Calculated properties

[PET-OMAD-S (machine-learned potential)] Y3Zn2 in Cmmm: lowest zone-center optical phonon frequency (negative if imaginary) = 75.61 cm⁻¹
[HSE06] Sn3S in R-3c: lowest zone-center optical phonon frequency (negative if imaginary) = -131.4 cm⁻¹
[PET-OMAD-S (machine-learned potential)] SrCuGa in P63/mmc: lowest zone-center optical phonon frequency (negative if imaginary) = 67.16 cm⁻¹
[PET-OMAD-S (machine-learned potential)] RbLiZnO2 in P3m1: lowest zone-center optical phonon frequency (negative if imaginary) = 86.51 cm⁻¹, average lattice thermal conductivity at 300 K = 4.926 W m-1 K-1, phonon thermal conductivity perpendicular to the c-axis at 300 K = 5.473 W m-1 K-1, κL along the c axis at 300 K = 3.831 W m-1 K-1, average lattice thermal conductivity of the isotopically pure crystal at 300 K = 4.991 W m-1 K-1
[PET-MAD-S 1.6 (machine-learned potential)] Ag2CdThTe4 in P2/m: lowest zone-center optical phonon frequency (negative if imaginary) = -27.89 cm⁻¹
[HSEsol] Pd4ZnCuAl2 in Cmmm: lowest zone-center optical phonon frequency (negative if imaginary) = 34.09 cm⁻¹
[r2SCAN] AlSiP in P3m1, -1.5% biaxial strain in the (0001) plane: lowest zone-center optical phonon frequency (negative if imaginary) = 99.06 cm⁻¹, average lattice thermal conductivity at 300 K = 94.39 W m-1 K-1, phonon thermal conductivity perpendicular to the c-axis at 300 K = 97.94 W m-1 K-1, κL along the c axis at 300 K = 87.30 W m-1 K-1, average lattice thermal conductivity of the isotopically pure crystal at 300 K = 95.76 W m-1 K-1
[PBEsol] BaBeSbH in P3m1: lowest zone-center optical phonon frequency (negative if imaginary) = 111.0 cm⁻¹, orientationally averaged electronic relative permittivity εr,∞ = 10.45, n∞ (orientational average) = 3.233, linear birefringence (e-ray index minus o-ray index) = -0.291
[r2SCAN] FePdPt2 in P4/mmm, -0.75% uniaxial strain along [110]: lowest zone-center optical phonon frequency (negative if imaginary) = 102.0 cm⁻¹
[PBEsol] ordered V3Ge0.5Sn0.5 in Pm-3: lowest zone-center optical phonon frequency (negative if imaginary) = 119.6 cm⁻¹
[r2SCAN] SnZnSeTe in Pm: lowest zone-center optical phonon frequency (negative if imaginary) = 38.19 cm⁻¹
[PBEsol] CsZnI3 in Cmc21, at 6 GPa: lowest zone-center optical phonon frequency (negative if imaginary) = 16.87 cm⁻¹, orientationally averaged electronic relative permittivity εr,∞ = 5.200, n∞ (orientational average) = 2.280